Calculated properties

crystal; space group; case; theory; remark; result
orthorhombic Zr4IrRhCo2; Amm2; -; DFT (r2SCAN); -; "transverse speed of sound in a polycrystal 2.460 km/s; elastic Debye temperature 318.4 K"
hexagonal Mn2Te3; P63/mcm; (10-11) surface plane, film thickness 4.0 Å; PBEsol+DMFT; -; calculated band gap 0.0 eV
Y6ZnTe3S2; C2/m; neutral Te-on-Y antisite (site 2 of 2), 36-atom cell, from the pure elements; hybrid DFT (HSE06); doubtful: it includes the strain energy of another functional's geometry; formation energy 1.6 eV
Pu2Ni2In; P4/mbm; (100) surface, 7.1 Å film; hybrid DFT (HSE06); not the ground state; "density of states within about 0.2 eV of the Fermi level 0.474 states/eV per atom; spin polarisation near the Fermi level 23.95 %; largest spin moment on one atom 4.843 μB"
Rb2MgHF3; Immm; (100) surface, 4.0 Å film; DFT (PBEsol); -; electron affinity 0.6 eV
tetragonal MoRuAl; I4mm; -; r2SCAN+SOC; -; calculated band gap 0.0 eV
β-LaYbS3; -; point defect Ba_La, sublattice concentration 1/6; r2SCAN+D3(BJ)-ATM; -; density of states within about 0.4 eV of the Fermi level 2.398 states/eV per atom
rhombohedral GdNi3PdIn; R3m; -; DFT (r2SCAN); -; "density of states within about 0.4 eV of the Fermi level 0.689 states/eV per atom; spin polarisation near the Fermi level 13.65 %; largest spin moment on one atom 6.834 μB"
tetragonal Au3AgIn5; I-4m2; (100) surface plane, film thickness 6.9 Å; DFT (r2SCAN); -; work function 4.3 eV
tetragonal Cs2NbSeCl5; I4mm; (100) surface plane, film thickness 7.3 Å; DFT (PBEsol); -; ionization potential 6.3 eV
rhombohedral Ba4Zn2In; R-3m; (10-11) surface plane, film thickness 4.9 Å; DFT (PBEsol); -; work function 2.1 eV
tetragonal Mg6AuZn; I4/mmm; (100) surface plane, film thickness 11.4 Å; hybrid DFT (HSE06); doubtful: it includes the strain energy of another functional's geometry; surface energy 0.8 J/m²